Calculated properties

## Hf$_5$Pd (P4/mmm, #123)
PBEsol+DMFT results
largest screened d-shell local moment in the paramagnetic phase: 0.008 μB
maximum instantaneous local moment of a d shell: 0.788 μB
quasiparticle mass renormalization: 1.001

## FeTe (P6$_3$/mmc, #194)
PBEsol+DMFT results
largest screened d-shell local moment in the paramagnetic phase: 2.113 μB
maximum instantaneous local moment of a d shell: 2.499 μB

## MgPd5As (P4/mmm)
PBEsol+DMFT results
largest screened d-shell local moment in the paramagnetic phase: 0.000 μB
maximum instantaneous local moment of a d shell: 0.650 μB
quasiparticle mass renormalization: 1.018

## VTiCN (I4$_1$md, #109)
PBEsol+DMFT results
largest screened d-shell local moment in the paramagnetic phase: 0.282 μB
maximum instantaneous local moment of a d shell: 1.766 μB
quasiparticle mass renormalization: 1.298

## V3Cu (Cmmm), at 10 GPa
PBEsol+DMFT results
largest screened d-shell local moment in the paramagnetic phase: 0.188 μB
maximum instantaneous local moment of a d shell: 1.891 μB
quasiparticle mass renormalization: 1.236

## Nb2S (P4/nmm), +1% uniaxial strain along [110]
PBEsol+DMFT results
largest screened d-shell local moment in the paramagnetic phase: 0.124 μB
maximum instantaneous local moment of a d shell: 1.710 μB
quasiparticle mass renormalization: 1.109

## Sn$_2$TiS$_3$Se$_3$ (P3m1, #156)
PBEsol+DMFT results
largest screened d-shell local moment in the paramagnetic phase: 0.033 μB
maximum instantaneous local moment of a d shell: 1.430 μB

## Ni4AuSn3 (P4/mmm), on the lattice of Ni4AuGa3
PBEsol+DMFT results
largest screened d-shell local moment in the paramagnetic phase: 0.023 μB
maximum instantaneous local moment of a d shell: 0.880 μB
quasiparticle mass renormalization: 1.113

## Ti$_2$AlC (R-3m, #166), (11-20) biaxial strain, ε = -1.5%
PBEsol+DMFT results
largest screened d-shell local moment in the paramagnetic phase: 0.033 μB
maximum instantaneous local moment of a d shell: 1.551 μB
quasiparticle mass renormalization: 1.096

## CuNb$_2$S$_5$O (P1, #1), +4.5% uniaxial deformation along [010]
PBEsol+DMFT results
largest screened d-shell local moment in the paramagnetic phase: 0.046 μB
maximum instantaneous local moment of a d shell: 1.617 μB
quasiparticle mass renormalization: 1.023

## SrMnRuAs$_2$ (F222, #22)
PBEsol+DMFT results
remark: not the ground state
largest screened d-shell local moment in the paramagnetic phase: 2.475 μB
maximum instantaneous local moment of a d shell: 2.934 μB

## LaFe$_2$C$_2$ (I4/mmm, #139), (001) biaxial strain, ε = +4.5%
PBEsol+DMFT results
largest screened d-shell local moment in the paramagnetic phase: 0.149 μB
maximum instantaneous local moment of a d shell: 1.722 μB
quasiparticle mass renormalization: 1.214